Within PBEsol+DMFT, monoclinic PdF5 (#15) is found to have a maximum PM-phase persistent d-shell moment of 0.572 μ_B and a largest instantaneous d-electron local moment of 1.328 μ_B.